compound, theory, remark, frequency of the most unstable phonon mode [1/cm], largest phonon frequency in the Brillouin zone [1/cm], frequency of the highest longitudinal optical (LO) mode at the Γ point [1/cm]
hemimorphite (Zn₄Si₂O₇(OH)₂·H₂O), DFT (r2SCAN), has imaginary modes, -96, 3727, 3727